Computed values

According to PBEsol, TiNbMoGe (P4mm) has a direction-averaged ρλ of 11.29 10⁻¹⁶ Ω m², a product of resistivity and electron mean free path in the ab plane of 9.844 10⁻¹⁶ Ω m², a ρλ product along [001] of 16.01 10⁻¹⁶ Ω m², a polycrystalline Poisson's ratio ν (Hill average) of 0.303, a polycrystalline longitudinal elastic wave velocity v_l of 6.068 km/s and a transverse acoustic velocity v_T in polycrystalline form of 3.229 km/s.

According to r2SCAN, Y2TiInN (P4/mmm) has a direction-averaged ρλ of 39.36 10⁻¹⁶ Ω m², a product of resistivity and electron mean free path in the ab plane of 48.20 10⁻¹⁶ Ω m² and a ρλ product along [001] of 28.80 10⁻¹⁶ Ω m².

At the PBEsol level, VRuGe (P-6m2) shows a direction-averaged ρλ of 8.726 10⁻¹⁶ Ω m², a product of resistivity and electron mean free path in the ab plane of 11.47 10⁻¹⁶ Ω m², a ρλ product along [001] of 5.901 10⁻¹⁶ Ω m², a polycrystalline Poisson's ratio ν (Hill average) of 0.357, a polycrystalline longitudinal elastic wave velocity v_l of 5.915 km/s and a transverse acoustic velocity v_T in polycrystalline form of 2.790 km/s.

According to PBEsol, Hf2PdIn (P4/mmm) has a direction-averaged ρλ of 11.86 10⁻¹⁶ Ω m², a product of resistivity and electron mean free path in the ab plane of 11.11 10⁻¹⁶ Ω m², a ρλ product along [001] of 13.70 10⁻¹⁶ Ω m², a polycrystalline Poisson's ratio ν (Hill average) of 0.331, a polycrystalline longitudinal elastic wave velocity v_l of 3.900 km/s and a transverse acoustic velocity v_T in polycrystalline form of 1.961 km/s.

At the PBEsol level, MgZnAl (I4mm) shows a direction-averaged ρλ of 8.098 10⁻¹⁶ Ω m², a product of resistivity and electron mean free path in the ab plane of 8.048 10⁻¹⁶ Ω m², a ρλ product along [001] of 8.201 10⁻¹⁶ Ω m², a polycrystalline Poisson's ratio ν (Hill average) of 0.305, a polycrystalline longitudinal elastic wave velocity v_l of 5.197 km/s and a transverse acoustic velocity v_T in polycrystalline form of 2.751 km/s.

At the PBEsol level, LaPtAs (P-6m2) shows a direction-averaged ρλ of 29.18 10⁻¹⁶ Ω m², a product of resistivity and electron mean free path in the ab plane of 31.01 10⁻¹⁶ Ω m², a ρλ product along [001] of 26.10 10⁻¹⁶ Ω m², a polycrystalline Poisson's ratio ν (Hill average) of 0.329, a polycrystalline longitudinal elastic wave velocity v_l of 4.059 km/s and a transverse acoustic velocity v_T in polycrystalline form of 2.048 km/s.

According to PBEsol, ZrTiMo (P3m1) has a direction-averaged ρλ of 11.97 10⁻¹⁶ Ω m², a product of resistivity and electron mean free path in the ab plane of 22.85 10⁻¹⁶ Ω m², a ρλ product along [001] of 6.130 10⁻¹⁶ Ω m², a polycrystalline Poisson's ratio ν (Hill average) of 0.393, a polycrystalline longitudinal elastic wave velocity v_l of 5.027 km/s and a transverse acoustic velocity v_T in polycrystalline form of 2.112 km/s.

At the r2SCAN level, InNi2Sn (P4/mmm) (on the lattice of PdNi2Sn) shows a direction-averaged ρλ of 9.604 10⁻¹⁶ Ω m², a product of resistivity and electron mean free path in the ab plane of 9.658 10⁻¹⁶ Ω m² and a ρλ product along [001] of 9.498 10⁻¹⁶ Ω m².

According to PBEsol, Ir2CuZn (P4mm) has a direction-averaged ρλ of 9.708 10⁻¹⁶ Ω m², a product of resistivity and electron mean free path in the ab plane of 8.670 10⁻¹⁶ Ω m², a ρλ product along [001] of 12.77 10⁻¹⁶ Ω m², a polycrystalline Poisson's ratio ν (Hill average) of 0.302, a polycrystalline longitudinal elastic wave velocity v_l of 4.698 km/s and a transverse acoustic velocity v_T in polycrystalline form of 2.504 km/s.

At the PBEsol level, Ba2Au (R-3m) shows a direction-averaged ρλ of 23.35 10⁻¹⁶ Ω m², a product of resistivity and electron mean free path in the ab plane of 24.45 10⁻¹⁶ Ω m², a ρλ product along [001] of 21.42 10⁻¹⁶ Ω m², a polycrystalline Poisson's ratio ν (Hill average) of 0.294, a polycrystalline longitudinal elastic wave velocity v_l of 1.901 km/s and a transverse acoustic velocity v_T in polycrystalline form of 1.026 km/s.

According to PBEsol, Ni2CuSn (I-4m2) has a direction-averaged ρλ of 7.366 10⁻¹⁶ Ω m², a product of resistivity and electron mean free path in the ab plane of 7.619 10⁻¹⁶ Ω m², a ρλ product along [001] of 6.908 10⁻¹⁶ Ω m², a polycrystalline Poisson's ratio ν (Hill average) of 0.365, a polycrystalline longitudinal elastic wave velocity v_l of 4.965 km/s and a transverse acoustic velocity v_T in polycrystalline form of 2.290 km/s.

At the PBEsol level, Pt3IrSi2 (Cm) (remark: doubtful: it relaxed to a cell whose proportions differ from the given one's by over 8%) shows a direction-averaged ρλ of 16.23 10⁻¹⁶ Ω m², a product of resistivity and electron mean free path in the ab plane of 15.98 10⁻¹⁶ Ω m², a ρλ product along [001] of 16.75 10⁻¹⁶ Ω m², a polycrystalline Poisson's ratio ν (Hill average) of 0.331, a polycrystalline longitudinal elastic wave velocity v_l of 4.922 km/s and a transverse acoustic velocity v_T in polycrystalline form of 2.477 km/s.

At the PBEsol level, LaYCuZn (P4mm) shows a direction-averaged ρλ of 12.60 10⁻¹⁶ Ω m², a product of resistivity and electron mean free path in the ab plane of 11.57 10⁻¹⁶ Ω m², a ρλ product along [001] of 15.29 10⁻¹⁶ Ω m², a polycrystalline Poisson's ratio ν (Hill average) of 0.322, a polycrystalline longitudinal elastic wave velocity v_l of 3.853 km/s and a transverse acoustic velocity v_T in polycrystalline form of 1.975 km/s.

According to PBEsol, TiPt2Cu (I4/mmm) has a direction-averaged ρλ of 11.93 10⁻¹⁶ Ω m², a product of resistivity and electron mean free path in the ab plane of 17.32 10⁻¹⁶ Ω m², a ρλ product along [001] of 7.350 10⁻¹⁶ Ω m², a polycrystalline Poisson's ratio ν (Hill average) of 0.311, a polycrystalline longitudinal elastic wave velocity v_l of 4.982 km/s and a transverse acoustic velocity v_T in polycrystalline form of 2.609 km/s.

At the r2SCAN level, Ti3Rh2Pd (P4/mmm) shows a direction-averaged ρλ of 11.24 10⁻¹⁶ Ω m², a product of resistivity and electron mean free path in the ab plane of 9.718 10⁻¹⁶ Ω m² and a ρλ product along [001] of 16.39 10⁻¹⁶ Ω m².

At the PBEsol level, BaPdInSn (R3m) shows a direction-averaged ρλ of 18.45 10⁻¹⁶ Ω m², a product of resistivity and electron mean free path in the ab plane of 16.72 10⁻¹⁶ Ω m², a ρλ product along [001] of 23.28 10⁻¹⁶ Ω m², a polycrystalline Poisson's ratio ν (Hill average) of 0.315, a polycrystalline longitudinal elastic wave velocity v_l of 3.388 km/s and a transverse acoustic velocity v_T in polycrystalline form of 1.759 km/s.

At the PBEsol level, ordered ScW0.5Mo0.5 (P4mm) shows a direction-averaged ρλ of 14.66 10⁻¹⁶ Ω m², a product of resistivity and electron mean free path in the ab plane of 12.32 10⁻¹⁶ Ω m², a ρλ product along [001] of 23.70 10⁻¹⁶ Ω m², a polycrystalline Poisson's ratio ν (Hill average) of 0.262, a polycrystalline longitudinal elastic wave velocity v_l of 4.738 km/s and a transverse acoustic velocity v_T in polycrystalline form of 2.692 km/s.

According to PBEsol, Ti2MoSn (P4/mmm) has a direction-averaged ρλ of 16.59 10⁻¹⁶ Ω m², a product of resistivity and electron mean free path in the ab plane of 19.38 10⁻¹⁶ Ω m², a ρλ product along [001] of 12.89 10⁻¹⁶ Ω m², a polycrystalline Poisson's ratio ν (Hill average) of 0.314, a polycrystalline longitudinal elastic wave velocity v_l of 5.565 km/s and a transverse acoustic velocity v_T in polycrystalline form of 2.899 km/s.

According to PBEsol, LaPtNiGa (R3m) has a direction-averaged ρλ of 11.76 10⁻¹⁶ Ω m², a product of resistivity and electron mean free path in the ab plane of 10.18 10⁻¹⁶ Ω m², a ρλ product along [001] of 17.04 10⁻¹⁶ Ω m², a polycrystalline Poisson's ratio ν (Hill average) of 0.348, a polycrystalline longitudinal elastic wave velocity v_l of 3.788 km/s and a transverse acoustic velocity v_T in polycrystalline form of 1.827 km/s.

At the PBEsol level, TiPd2Zn (I4/mmm) shows a direction-averaged ρλ of 39.94 10⁻¹⁶ Ω m², a product of resistivity and electron mean free path in the ab plane of 45.46 10⁻¹⁶ Ω m², a ρλ product along [001] of 32.14 10⁻¹⁶ Ω m² and a polycrystalline Poisson's ratio ν (Hill average) of 0.338.

According to PBEsol, Lu2AsTe (R3m) has a direction-averaged ρλ of 22.64 10⁻¹⁶ Ω m², a product of resistivity and electron mean free path in the ab plane of 16.86 10⁻¹⁶ Ω m², a ρλ product along [001] of 71.99 10⁻¹⁶ Ω m², a polycrystalline Poisson's ratio ν (Hill average) of 0.238, a polycrystalline longitudinal elastic wave velocity v_l of 3.914 km/s and a transverse acoustic velocity v_T in polycrystalline form of 2.295 km/s.

According to PBEsol, Ta2Pd (I4/mcm) has a direction-averaged ρλ of 12.00 10⁻¹⁶ Ω m², a product of resistivity and electron mean free path in the ab plane of 14.25 10⁻¹⁶ Ω m², a ρλ product along [001] of 9.115 10⁻¹⁶ Ω m², a structural energy difference relative to the P4/nmm form of 156.4 meV/atom, a polycrystalline Poisson's ratio ν (Hill average) of 0.361 and a polycrystalline longitudinal elastic wave velocity v_l of 4.600 km/s.

At the PBEsol level, CoCuAl (I4mm) shows a direction-averaged ρλ of 11.76 10⁻¹⁶ Ω m², a product of resistivity and electron mean free path in the ab plane of 12.20 10⁻¹⁶ Ω m², a ρλ product along [001] of 10.97 10⁻¹⁶ Ω m², a polycrystalline Poisson's ratio ν (Hill average) of 0.300, a polycrystalline longitudinal elastic wave velocity v_l of 6.279 km/s and a transverse acoustic velocity v_T in polycrystalline form of 3.358 km/s.

According to PBEsol, LaNiCuZn (R3m) has a direction-averaged ρλ of 11.58 10⁻¹⁶ Ω m², a product of resistivity and electron mean free path in the ab plane of 9.530 10⁻¹⁶ Ω m², a ρλ product along [001] of 20.32 10⁻¹⁶ Ω m², a polycrystalline Poisson's ratio ν (Hill average) of 0.330, a polycrystalline longitudinal elastic wave velocity v_l of 4.126 km/s and a transverse acoustic velocity v_T in polycrystalline form of 2.078 km/s.